1. ordered In0.25Ga0.75N(010) (Cm), 8.2 Å thick: r2SCAN+D3(BJ) conduction band minimum below the vacuum level 4.3 eV
2. Ga2Al2N3P (P3m1), (11-20) surface, 5.0 Å film: DFT (LDA) conduction band minimum below the vacuum level 4.3 eV
3. ordered Hf0.75Ti0.25Se2 (C2/m): AM05 (remark: doubtful: it includes the strain energy of another functional's geometry) enthalpy of formation -1.2 eV/atom
4. cobalt monotelluride(11-20) (P6_3/mmc), 5.9 Å thick: DFT (PBE) specific surface energy 0.6 J/m²
5. ordered Sc0.5Al0.5N(110) (P4/mmm), 12.8 Å thick: hybrid DFT (HSE06) conduction band minimum below the vacuum level 1.8 eV
6. zinc-blende BP (F-43m), neutral B vacancy, 54-atom cell: DFT (PBEsol) average outward displacement of the defect's nearest neighbors -0.007 Å, displacement d_max of the most displaced host atom 0.014 Å
7. ordered Si0.5Ge0.5C(100) (P-4m2), 11.0-Å-thick slab passivated with hydrogen: HSE06@PBE theoretical lowest direct bandgap 2.892 eV
8. ordered AlSb0.5As0.5 (Pmn2_1): PET-OMat-S (machine-learned potential) enthalpy of formation -0.3 eV/atom